a-InGaZnO₄ (cooling rate 270 K/ps), O atom (neighbours Ga at 1.86 Å (which has 4 O), Zn at 1.92 Å (4 O), In at 2.22 Å (4 O); 2.57 Å from the defect) at an O vacancy holding one H (charge 0; as H on metal; the missing O was bonded to 2 In and 2 Zn; nearest metals Zn at 1.7 Å, Zn at 1.7 Å, In at 2.7 Å, Ga at 3.0 Å and In at 3.2 Å); HSE06 on r²SCAN geometries (remark: not checked against measurements; a learned potential made the glass; the structure isn't a minimum in HSE06; it may ionize in a larger cell; this form is never the stable one in HSE06); isotropic component of the ¹⁷O hyperfine tensor -56.7 MHz; ¹⁷O HFC tensor principal value of least magnitude -43.3 MHz; ¹⁷O hyperfine tensor eigenvalue of second-largest magnitude -43.5 MHz; principal value of A(¹⁷O) with the largest magnitude -83.3 MHz